First-principles data

formula; space group; theory; remark; enthalpy of mixing ΔH_mix from the I4/m end members Ca₅Se₄Te and Cd₅Se₄Te [meV/atom]
Ca2Cd3Se4Te; Cm; r2SCAN+D3(BJ); doubtful: it includes the strain energy of another functional's geometry; 12.26